C diffusion in bulk W
functional: GGA-PBEsol
remark: the same calculation in r2SCAN missed its lab check
energy of C in the substitutional position above its ground-state configuration there: 1.28 eV
energy of interstitial C above the most favourable C configuration there: 0.00 eV

C migration along the hcp Ru (112̄3)[11̄00] symmetric tilt GB
functional: r2SCAN meta-GGA
remark: this method missed its lab check
energy of C in the substitutional position above its ground-state configuration there: 1.44 eV
energy of interstitial C above the most favourable C configuration there: 0.00 eV

C diffusion along the Σ7 (111) twist grain boundary in fcc Cu
functional: r2SCAN meta-GGA
remark: this method missed its lab check
energy of C in the substitutional position above its ground-state configuration there: 0.85 eV
energy of interstitial C above the most favourable C configuration there: 0.00 eV

C diffusion along the Σ5 (310)[001] symmetric tilt grain boundary in fcc Au
functional: r2SCAN meta-GGA
remark: this method missed its lab check
energy of C in the substitutional position above its ground-state configuration there: 0.19 eV
energy of interstitial C above the most favourable C configuration there: 0.00 eV

diffusive transport of carbon along the Ir(111)/TiN(111) coincidence interface (TiN terminated by Ti), 16:13 coincidence cell, rotation angle 13.9°, TiN strained by 0.8% and 0.8%
functional: RPBE
remark: the same calculation in r2SCAN missed its lab check; an idealized interface; metastable, as the host can rebuild around the defect
energy of C in the substitutional position above its ground-state configuration there: 2.18 eV

boundary diffusion of C along the Σ5 (001) TGB in face-centered cubic Ir
functional: GGA-PBEsol
remark: the same calculation in r2SCAN missed its lab check
energy of C in the substitutional position above its ground-state configuration there: 0.61 eV
energy of interstitial C above the most favourable C configuration there: 0.00 eV